Simulation summary

Calculations on DyAg4Cd [F-43m] with r²SCAN yield a G of 37 GPa and an elastic modulus of 97 GPa.